According to PBE+D3(BJ), a (001)-oriented surface of LiAgF₄ (lithium silver fluoride) (space group P2₁/c) (8.1 Å film) has a calculated bandgap of 1.22 eV.

At the HSE06@PBE level, a (001)-oriented surface of K₄NaCl₅ (potassium sodium chloride) (space group I4/m) (6.1 Å film) shows a calculated bandgap of 6.21 eV.

According to PBE, a film with its surfaces parallel to the (001) planes of palladium (about 10 Å thick, with Cu for the outermost Pd) has a calculated bandgap of 0.00 eV.

At the optB86b-vdW level, 1T-hafnium(IV) sulfide (space group P-3m1) shows a calculated bandgap of 0.82 eV. In experiments on it, the band gap is 1.96 eV (n-type).